Calculated properties

I-42d CuInTe2 (110) on top of F-43m InAs (110)
functional: r2SCAN+rVV10 with dielectric-dependent hybrid r2SCAN band edges
remark: this method missed its lab check
ΔEc (CuInTe2 relative to InAs): 0.78 eV

HfOs/Si (111)
functional: DFT (r2SCAN)
interface energy: 0.99 J/m2